Calculated properties

HSE06 gives nitrogen substituting for oxygen in amorphous InGaZnO4 generated with a cooling rate of 270 K/ps (O site originally coordinated by Ga (1.84 Å), two Zn (2.05 and 2.18 Å) and In (2.14 Å)) (remark: a learned potential made the glass; not checked against measurements, and a related check on crystals missed; a single hole may be bound too weakly; one site in one model) an E_c − ε(+/0) of 1.35 eV, an E_c − ε(0/-) of 1.14 eV, an ε(+/0) − E_v of 1.02 eV and an ε(0/-) − E_v of 1.23 eV.

HSE06 gives an interstitial O2 molecule in a-InGaZnO of composition In:Ga:Zn = 4:2:3 (at a site beside a void where it rests at charge 0 as a triplet O2 molecule, with O bonded to In at 2.51 Å, In at 2.64 Å, and O bonded to no metal) (remark: a learned potential made the glass; not checked against measurements, and a related check on crystals missed; one site in one model) an E_c − ε(0/2-) of 0.46 eV, an E_c − ε(0/-) of 0.76 eV and an E_c − ε(-/2-) of 0.17 eV.